{"compound": "BeZnGe2Sb4", "space_group": "I-42m", "method": "HSE06", "ρ_calc [g/cm3]": 5.47, "energy above the lowest-energy combination of other phases [meV per atom]": 29}
{"compound": "LiHfON", "space_group": "I41md", "method": "r2SCAN+rVV10", "ρ_calc [g/cm3]": 8.23, "energy above the lowest-energy combination of other phases [meV per atom]": 28, "cohesive energy [eV/atom]": 6.40}
{"compound": "LaPd2Ge2", "space_group": "I4/mmm", "method": "r²SCAN", "ρ_calc [g/cm3]": 8.47, "energy above the lowest-energy combination of other phases [meV per atom]": -27, "cohesive energy [eV/atom]": 4.86, "DOS(E_F) [per eV per atom]": 0.52}
{"compound": "NaCa4B3N6", "space_group": "Im-3m", "method": "r²SCAN", "ρ_calc [g/cm3]": 2.65, "energy above the lowest-energy combination of other phases [meV per atom]": -17, "cohesive energy [eV/atom]": 5.33}
{"compound": "chalcopyrite CuAlSe2", "lab value": "density 4.7 g/cm³ (chalcopyrite)", "method": "r²SCAN", "ρ_calc [g/cm3]": 4.78, "energy above the lowest-energy combination of other phases [meV per atom]": -38, "cohesive energy [eV/atom]": 3.90}
{"compound": "Na3SnF7", "space_group": "Imma", "method": "r2SCAN+rVV10", "ρ_calc [g/cm3]": 2.86, "energy above the lowest-energy combination of other phases [meV per atom]": 70, "cohesive energy [eV/atom]": 4.09}
{"compound": "RbErZnSe3", "space_group": "Cmcm", "method": "r2SCAN+rVV10", "ρ_calc [g/cm3]": 5.58, "energy above the lowest-energy combination of other phases [meV per atom]": -9}
{"compound": "Ti2N", "space_group": "Fd-3m", "lab value": "Ti2N (P42/mnm): density 4.91 g/cm³ (X-ray density)", "method": "r²SCAN", "ρ_calc [g/cm3]": 4.92, "energy above the lowest-energy combination of other phases [meV per atom]": 90, "cohesive energy [eV/atom]": 6.09, "DOS(E_F) [per eV per atom]": 0.76}
{"compound": "Pr3UN4", "space_group": "P2/c", "method": "r2SCAN+rVV10", "ρ_calc [g/cm3]": 9.01, "energy above the lowest-energy combination of other phases [meV per atom]": 6, "DOS(E_F) [per eV per atom]": 0.32}
{"compound": "BaCa2O3", "space_group": "P-3m1", "method": "r²SCAN", "ρ_calc [g/cm3]": 4.58, "energy above the lowest-energy combination of other phases [meV per atom]": 88, "cohesive energy [eV/atom]": 5.43}
{"compound": "Cu3PS4", "space_group": "Pmn21", "method": "r2SCAN+rVV10", "ρ_calc [g/cm3]": 4.29, "energy above the lowest-energy combination of other phases [meV per atom]": -70, "cohesive energy [eV/atom]": 3.91}
{"compound": "Ti6CN3", "space_group": "P21/m", "method": "r²SCAN", "ρ_calc [g/cm3]": 5.09, "energy above the lowest-energy combination of other phases [meV per atom]": 108, "cohesive energy [eV/atom]": 6.40, "DOS(E_F) [per eV per atom]": 0.40}
{"compound": "Sc36Ru24Zn12C", "space_group": "Fmmm", "system": "spin-restricted", "method": "r²SCAN", "ρ_calc [g/cm3]": 6.47, "cohesive energy [eV/atom]": 4.96, "DOS(E_F) [per eV per atom]": 0.604}
{"compound": "Sc8MgC5", "space_group": "C2/m", "method": "r²SCAN", "ρ_calc [g/cm3]": 3.10, "energy above the lowest-energy combination of other phases [meV per atom]": -12, "cohesive energy [eV/atom]": 5.73, "DOS(E_F) [per eV per atom]": 0.31}
{"compound": "Na6ScTa3Si6O24", "space_group": "P1", "method": "r2SCAN+rVV10", "ρ_calc [g/cm3]": 4.18, "energy above the lowest-energy combination of other phases [meV per atom]": 38, "cohesive energy [eV/atom]": 6.28}
{"compound": "Mg3Rh3In", "space_group": "R-3m", "method": "r²SCAN", "ρ_calc [g/cm3]": 6.87, "energy above the lowest-energy combination of other phases [meV per atom]": 8, "cohesive energy [eV/atom]": 3.93, "DOS(E_F) [per eV per atom]": 0.29}
{"compound": "Tb16WP15", "space_group": "Im-3m", "method": "PBEsol", "ρ_calc [g/cm3]": 7.39, "energy above the lowest-energy combination of other phases [meV per atom]": 172, "DOS(E_F) [per eV per atom]": 0.21}
{"compound": "BaAgSn3", "space_group": "I4mm", "method": "r2SCAN+rVV10", "ρ_calc [g/cm3]": 7.01, "energy above the lowest-energy combination of other phases [meV per atom]": -16, "cohesive energy [eV/atom]": 3.63, "DOS(E_F) [per eV per atom]": 0.23}
{"compound": "Ti2V2Ru", "space_group": "I4/mmm", "method": "OFR2", "ρ_calc [g/cm3]": 6.96, "DOS(E_F) [per eV per atom]": 1.23}
{"compound": "CeAsO3", "space_group": "P21/c", "method": "r2SCAN+rVV10", "ρ_calc [g/cm3]": 6.19, "energy above the lowest-energy combination of other phases [meV per atom]": 39, "cohesive energy [eV/atom]": 5.85}
{"compound": "Ni16GeSi15O48", "space_group": "P1", "method": "r2SCAN+U", "ρ_calc [g/cm3]": 4.23, "energy above the lowest-energy combination of other phases [meV per atom]": 27}
{"compound": "Pt5Ge2", "space_group": "P4/mmm", "method": "r²SCAN", "ρ_calc [g/cm3]": 16.86, "energy above the lowest-energy combination of other phases [meV per atom]": 59, "cohesive energy [eV/atom]": 5.47, "DOS(E_F) [per eV per atom]": 0.13}
{"compound": "Ti4VSiSb2", "space_group": "I4/mcm", "method": "r2SCAN+rVV10", "ρ_calc [g/cm3]": 6.37, "energy above the lowest-energy combination of other phases [meV per atom]": -12, "cohesive energy [eV/atom]": 5.05, "DOS(E_F) [per eV per atom]": 0.80}
{"compound": "CaNi2Al3", "space_group": "P6/mmm", "method": "r²SCAN", "ρ_calc [g/cm3]": 4.09, "cohesive energy [eV/atom]": 4.17, "DOS(E_F) [per eV per atom]": 0.629}